Q: What does HSE give for the (100) Pt4Pd4Bi surface (I4/mmm, #139) (thickness t = 16.9 Å)?
A: The calculated bandgap energy is 0.0 eV.

Q: What does HSE give for the (11-20) PtPd5 surface (P-6m2, #187) (thickness t = 5.4 Å)?
A: The calculated bandgap energy is 0.0 eV.

Q: What does r²SCAN give for Sn3Mg2Se2Te3 (Immm)?
A: The calculated bandgap energy is 0.5 eV.

Q: What does HSE give for the (100) FrLiHgSe2 surface (I-4m2, #119) (thickness t = 8.8 Å)?
A: The calculated bandgap energy is 2.3 eV.